First-principles data

Crystal; Symmetry; Functional; Remark; Result; measured
SiO2(001) [P41212]/Ge(111) [Fd-3m] heterostructure, lattice match 2; -; r2SCAN+rVV10 with HSE06 band edges; -; "band offset VBM(film) − VBM(substrate) -3.70 eV; band offset CBM(film) − CBM(substrate) 3.18 eV"; -
GaN covered by a-Ta0.6Si0.4O2.3; -; dielectric-dependent PBE0; a learned potential made the glass; calculated insulator band gap 6.38 eV; -
junction between ZnO and Mg0.125Cd0.0625Zn0.8125O, pseudomorphic on ZnO(0001); -; HSE06 + spin-orbit coupling; -; "band offset CBM(second layer) − CBM(first layer) -0.000371 eV; calculated band gap Eg of the first layer 2.47 eV; calculated band gap Eg of the second layer 2.53 eV"; -
TbMg(110) [Pm-3m] contact to ZrO2(101) [P42/nmc], lattice match 3; -; r2SCAN+rVV10 with HSE06 band edges; "this method failed a lab check: a barrier's change between two metals on one substrate; 4f levels left out"; "electron Schottky barrier 0.897 eV; hole Schottky barrier 4.80 eV"; -
SiC(110) [F-43m] covered by CdSe(110) [F-43m]; -; r2SCAN+rVV10; -; "work of separation W_sep 1.35 J m-2; minimum interfacial distance 2.23 Å; interface dipole potential -0.497 eV"; -
Pt6Si5(001) [P21/m] contact to MgCl2(0001) [P-3m1]; -; r2SCAN+rVV10 with HSE06 band edges; this method failed a lab check: a barrier's change between two metals on one substrate; "electron Schottky barrier 2.32 eV; hole Schottky barrier 4.69 eV"; -
Pm-3m FeCo(110) on Fm-3m Li2S(110); -; r2SCAN+rVV10 with HSE06 band edges; this method failed a lab check: a barrier's change between two metals on one substrate; "electron Schottky barrier 1.14 eV; hole Schottky barrier 3.18 eV"; -
junction between Ge and Ge0.875Si0.125, pseudomorphic on Si0.25Ge0.75(001); -; HSE06 + spin-orbit coupling; -; "band offset CBM(second layer) − CBM(first layer) 0.0247 eV; band offset VBM(first layer) − VBM(second layer) 0.128 eV; calculated band gap Eg of the first layer 0.704 eV; calculated band gap Eg of the second layer 0.856 eV"; -
AlF3(01-12) [R-3c]/BaSnF6(01-12) [R-3] heterostructure; -; r2SCAN+rVV10 with HSE06 band edges; -; "band offset VBM(film) − VBM(substrate) -0.410 eV; band offset CBM(film) − CBM(substrate) 2.58 eV"; -
RbF(100) [Fm-3m]/Cu2CdSnS4(001) [I-42m] heterostructure; -; r2SCAN+rVV10 with HSE06 band edges; -; "band offset VBM(film) − VBM(substrate) -3.19 eV; band offset CBM(film) − CBM(substrate) 3.48 eV"; -
CdSe(110) [F-43m] covered by NaBr(100) [Fm-3m]; -; r2SCAN+rVV10; -; "work of separation W_sep 0.324 J m-2; minimum interfacial distance 2.89 Å; interface dipole potential -0.876 eV"; -
Bi2Se3(0001) [R-3m]/AlF3(01-12) [R-3c] heterostructure; -; r2SCAN+rVV10 with HSE06 band edges; -; "band offset VBM(film) − VBM(substrate) 7.66 eV; band offset CBM(film) − CBM(substrate) -2.87 eV"; -
WS2 on PtTe2; -; HSE06 with r2SCAN's spin-orbit shift; -; "calculated band gap Eg of the bottom layer 0.646 eV; calculated band gap Eg of the top layer 2.04 eV"; -
Fm-3m LiCl(100) on Fm-3m YN(100); -; r2SCAN+rVV10; -; "work of separation W_sep 1.07 J m-2; minimum interfacial distance 2.27 Å; interface dipole potential 1.50 eV"; -
MoS2(0001) [R3m] covered by BeO(0001)A [P63mc]; -; r2SCAN+rVV10; -; "work of separation W_sep 0.377 J m-2; minimum interfacial distance 3.02 Å; interface dipole potential 0.0747 eV"; -
PbF2(111) [Fm-3m] covered by Ag(110) [Fm-3m], lattice match 2; -; r2SCAN+rVV10; -; "minimum interfacial distance 2.46 Å; interface dipole potential 0.395 eV"; -
SrHfO3(010) [Pnma] covered by Fe(100) [Im-3m]; -; r2SCAN+rVV10; -; "minimum interfacial distance 1.96 Å; interface dipole potential 0.610 eV"; -
LaNiC2; Amm2; DFT (r2SCAN); -; calculated band gap 0.00 eV; band gap = 0 eV (CeNiC2 type, a metal, no gap)
ScAlN2(010) [Pmc21] [wurtzite (10-10)] covered by MgBr2(0001) [P-3m1]; -; r2SCAN+rVV10; -; "work of separation W_sep 0.365 J m-2; minimum interfacial distance 3.20 Å; interface dipole potential -0.501 eV"; -
Fm-3m RbF(100) on R-3m Ba3V2O8(01-12); -; r2SCAN+rVV10; -; "work of separation W_sep 0.430 J m-2; minimum interfacial distance 2.60 Å; interface dipole potential -0.871 eV"; -
Sr2Cd2SbAsF2; R3m; hybrid DFT (HSE06); -; calculated band gap 0.80 eV; -
Hf5Si3N; P63/mcm; DFT (PBEsol); -; bulk modulus K 175 GPa; -
Cs2O(0001) [R-3m] covered by RbI(100) [Fm-3m]; -; r2SCAN+rVV10; -; "work of separation W_sep 0.167 J m-2; minimum interfacial distance 4.09 Å; interface dipole potential 0.153 eV"; -
Ag(100) [Fm-3m] contact to TaON(11-1) [P21/c]; -; r2SCAN+rVV10 with HSE06 band edges; this method failed a lab check: a barrier's change between two metals on one substrate; "electron Schottky barrier 0.221 eV; hole Schottky barrier 2.86 eV"; -
Pm-3m CsPbCl3(100) on Fm-3m NiO(100); -; r2SCAN+rVV10; -; "work of separation W_sep 0.652 J m-2; minimum interfacial distance 2.67 Å; interface dipole potential -0.546 eV"; -
TiSi2/Si(001) Schottky contact; -; DFT (r2SCAN); -; specific interfacial energy 1.54 J m-2; -
junction between Ga0.8125Al0.1875N and Ga0.6875Al0.3125N, pseudomorphic on Ga0.8125Al0.1875N(0001); -; HSE06 + spin-orbit coupling; -; "band offset CBM(second layer) − CBM(first layer) 0.132 eV; calculated band gap Eg of the first layer 3.60 eV; calculated band gap Eg of the second layer 3.85 eV"; -
SrZrO3(001) [Pnma] covered by Co2MnSi(110) [Fm-3m]; -; r2SCAN+rVV10; this method failed a lab check: work of separation; work of separation W_sep 1.51 J m-2; -
beta-Zn2V2O7; -; DFT (PBEsol); -; "calculated density 4.34 g/cc; energy relative to competing phases 23 meV atom⁻¹"; -
AlP(111)B [F-43m] covered by CaF2(111) [Fm-3m], lattice match 3; -; r2SCAN+rVV10; -; "work of separation W_sep 0.875 J m-2; minimum interfacial distance 1.73 Å; interface dipole potential -0.587 eV"; -
LaCuO3(01-12) [R-3c] contact to SrTiO3(100) [Pm-3m], lattice match 3; -; r2SCAN+rVV10 with HSE06 band edges; this method failed a lab check: a barrier's change between two metals on one substrate; "electron Schottky barrier 1.03 eV; hole Schottky barrier 2.30 eV"; -
vertical PtTeS/W0.75Mo0.25Se2 heterostructure of monolayers; -; r2SCAN+rVV10 with HSE06 band edges; "unreliable, as it has next to no gap; this method failed a lab check: barrier for holes"; band offset VBM(bottom layer) − VBM(top layer) 0.990 eV; -